When Al7Ga2P3As6 (space group Cm) is calculated with HSE06@PBE, the theoretical VBM–CBM gap is 2.07 eV. When γ-lithium orthoarsenate ((001) biaxial strain, ε = +0.75%) is calculated with PBE0@PBE, the theoretical VBM–CBM gap is 6.78 eV. When the Ta-Mo compound TaMo3 (space group R-3m) is calculated with GGA-PBEsol, the theoretical VBM–CBM gap is 0.00 eV. When Al3AsSb2 (space group P-4m2) (+2.25% uniaxial strain along [001], other dimensions held) is calculated with AM05, the theoretical VBM–CBM gap is 0.73 eV. When SnGe2Si3N8 (space group C2/m) (+1.2% uniaxial deformation along [100]) is calculated with HSE06@PBE, the theoretical VBM–CBM gap is 2.37 eV. We ran r²SCAN on GaBC (space group P-6m2) (fixed AlBC cell) and found that its theoretical VBM–CBM gap is 0.00 eV. When NaNbO3 (perovskite, Pbcm) is measured, the band gap is 3.3 eV. We ran HSEsol on ilmenite-type sodium metaniobate and found that its theoretical VBM–CBM gap is 5.58 eV. When PtNi3Al4 (space group P4/mmm) (+1.6% biaxial strain in the (001) plane) is calculated with revPBE, the theoretical VBM–CBM gap is 0.00 eV.